Calculated properties

Crystal; Symmetry; System; Theory; Result
orthorhombic CdS2SeZn2; C222; -; DFT (PBEsol); lowest optical-branch frequency at the BZ center (negative for an imaginary mode) 27.62 1/cm
cubic MgPdScSn; F-43m; -; hybrid DFT (HSE06); lowest optical-branch frequency at the BZ center (negative for an imaginary mode) 12.41 1/cm
perovskite lanthanum yttriate; -; ε_biax = +1.2% in the (001) plane; DFT (PBEsol); "lowest optical-branch frequency at the BZ center (negative for an imaginary mode) 71.16 1/cm; average high-frequency dielectric constant 4.643; mean long-wavelength refractive index 2.155"
trigonal LiScTe2; P-3m1; -; PET-OMAD-S (machine-learned potential); lowest optical-branch frequency at the BZ center (negative for an imaginary mode) 96.42 1/cm